DFT results

Crystal; Space group; Case; Theory; Remark; Formation energy [eV]
CuHf₄S₈; I4̄m2, No. 119; V_{S}⁰ (3-fold site), 26-atom cell, chemical potentials of the pure elements; r2SCAN; doubtful: the cell's symmetry or starting geometry may have kept it from a lower structure; 4.74
Ni₂Pd₃; C2/c, No. 15; V_{Pd}⁰ (next to 6 Ni and 6 Pd), 30-atom cell, Pd-rich growth conditions; r2SCAN; -; 1.28